When ordered ZnSe₀.₂S₀.₈ (space group #119) (at T = 300 K) is calculated with DFT-r2SCAN, the cubic forces at classical thermal displacements percent of harmonic is 20, the four phonon percent of heat carrying phonons scattering is 15 and the tunnelling percent of conductivity is 1. We ran r²SCAN+rVV10 on ZnAl₄S₇ (space group #31) and found that its isochoric specific heat at 298 K is 0.634 J/(g K). We ran r²SCAN+U on alpha-FeSO4 (space group Cmcm) and found that its rms displacement at 298 K (Fe, a) is 0.091 Å, its rms displacement at 298 K (Fe, b) is 0.083 Å, its rms displacement at 298 K (Fe, c) is 0.081 Å, its rms displacement at 298 K (S, a) is 0.067 Å, its rms displacement at 298 K (S, b) is 0.072 Å and its rms displacement at 298 K (S, c) is 0.080 Å. We ran DFT-r2SCAN on NaInS2 (space group R-3m) and found that its isochoric specific heat at 298 K is 0.461 J/(g K). We ran r²SCAN+U on Li₂NiW₂O₈ (space group #2) (at T = 300 K) and found that its lattice thermal conductivity within one 100 nm grain (a) is 4.3 W/(m K), its lattice thermal conductivity within one 100 nm grain (b) is 3.9 W/(m K) and its lattice thermal conductivity within one 100 nm grain (c) is 3.9 W/(m K). When p-type carriers in La₂NSeF (space group #12) is calculated with r²SCAN + SOC, the Seebeck coefficient at 600 K (doping 1e+18 per cm³) is 741 μV/K, the Seebeck coefficient at 600 K (doping 1e+19 per cm³) is 543 μV/K, the Seebeck coefficient at 600 K (doping 1e+20 per cm³) is 344 μV/K and the Seebeck coefficient at 600 K (doping 1e+21 per cm³) is 146 μV/K. When InTe (space group #166) is calculated with r²SCAN+rVV10, the mean on site force constant (In) is 111 N/m and the mean on site force constant (Te) is 94 N/m. When HfCuSiAs (space group #129) is calculated with PBEsol + SOC, the plasma energy is 3.4 eV, the root mean square Fermi speed is 0.64 ×10⁶ m/s, the coupling weighted logarithmic mean phonon energy is 22 meV, the coupling weighted root mean square phonon energy is 28 meV, the lambda times mean square phonon energy is 140 meV² and the phonon energy below which half of lambda lies is 26 meV. We ran r²SCAN + SOC on TiS3 (space group Cmcm) (remark: The undoped crystal's own electrons and holes change the coefficient by 10 μV/K or more up to 10¹⁹ per cm³ at 600 K and up to 10¹⁹ at 900 K, and the second set's often at heavier doping and lower temperature too. Those values hang on the gap, and on giving electrons and holes the same relaxation time. r2SCAN usually makes a gap too narrow. HSE06 gives these bands a gap of 1.00 eV) and found that its undoped Seebeck coefficient (a, 300 K) is 499 μV/K, its undoped Seebeck coefficient (a, 600 K) is 302 μV/K, its undoped Seebeck coefficient (a, 900 K) is 225 μV/K, its undoped Seebeck coefficient (b, 300 K) is -22 μV/K, its undoped Seebeck coefficient (b, 600 K) is -34 μV/K and its undoped Seebeck coefficient (b, 900 K) is -43 μV/K. When ordered YAgSe₀.₅S₁.₅ (space group #8) is calculated with DFT-r2SCAN, the largest Pockels coefficient is 2.24 pm/V, the largest n3r is 40.8 pm/V and the largest n3r over the permittivity along the field is 2.45 pm/V. We ran r²SCAN+rVV10 on Ba4OI6 (space group P63mc) and found that its vibrational free energy (50 K) is 15 meV/atom, its vibrational free energy (100 K) is 6 meV/atom, its vibrational free energy (200 K) is -29 meV/atom, its vibrational free energy (298 K) is -75 meV/atom, its vibrational free energy (600 K) is -260 meV/atom and its vibrational free energy (1000 K) is -566 meV/atom. We ran r²SCAN + SOC on C₂₀H₁₂FeN₈Pd (space group #2) and found that its undoped Seebeck coefficient (900 K) is 746 μV/K. We ran DFT-r2SCAN on La₃MgAlS₇ (space group #173) (at T = 300 K) and found that its lattice thermal conductivity is 2.1 W/(m K), its isotopically pure lattice thermal conductivity is 2.2 W/(m K), its lattice thermal conductivity in 100 nm grains is 1.4 W/(m K), its lattice thermal diffusivity is 1.3 mm²/s, its isochoric heat capacity is 1.62 MJ/(m³ K) and its heat capacity weighted anharmonic linewidth percent of frequency is 1.9. When PbFCl-type CaHCl (space group P4/nmm) is calculated with DFT-r2SCAN, the isochoric specific heat at 298 K is 0.688 J/(g K). When LaAgO₂ (space group #194) (at T = 600 K) is calculated with DFT-r2SCAN, the lattice thermal conductivity (a) is 4.2 W/(m K), the lattice thermal conductivity (b) is 4.2 W/(m K) and the lattice thermal conductivity (c) is 5.7 W/(m K). When NbO(AsO₄) (space group #85) is calculated with DFT-r2SCAN, the highest phonon frequency is 1019 cm-1, the highest longitudinal phonon frequency at gamma is 1019 cm-1, the mean phonon frequency is 418 cm-1, the Debye temperature of the mean phonon frequency is 802 K, the widest phonon gap is 211 cm-1 and the zero point energy is 77.8 meV/atom.